Within r2SCAN+U, Rb2VO3 [C2/m] is found to have an enthalpy of formation of -2.24 eV/atom.